DFT results

BiRuSe (P21/c), oxygen substitutional on selenium
functional: HSE06
remark: further charges may be stable
trap level E_t − E_v (2+/1+): 0.09 eV
trap depth E_c − E_t (2+/1+): 0.86 eV
trap level E_t − E_v (1+/0): 0.23 eV
trap depth E_c − E_t (1+/0): 0.72 eV

Ag2Al2TeSe3 (C2), tellurium-site vacancy
functional: HSE06
trap level E_t − E_v (2+/0): 0.82 eV
trap depth E_c − E_t (2+/0): 1.38 eV
trap level E_t − E_v (0/1-): 1.55 eV
trap depth E_c − E_t (0/1-): 0.64 eV
trap level E_t − E_v (1-/2-): 2.07 eV
trap depth E_c − E_t (1-/2-): 0.12 eV

AgHg2AlS4 (I-42m), interstitial hydrogen atom
functional: HSE06
trap level E_t − E_v (1+/0): 1.57 eV
trap depth E_c − E_t (1+/0): 0.00 eV

Sr3Al3Ge2SbO14 (P321), nitrogen substitutional on oxygen, Wyckoff site 6g, x = 0.16, y = 0.7, z = 0.33
functional: HSE06
trap level E_t − E_v (2+/1+): 1.25 eV
trap depth E_c − E_t (2+/1+): 4.22 eV
trap level E_t − E_v (1+/0): 1.48 eV
trap depth E_c − E_t (1+/0): 3.99 eV
trap level E_t − E_v (0/1-): 2.56 eV
trap depth E_c − E_t (0/1-): 2.90 eV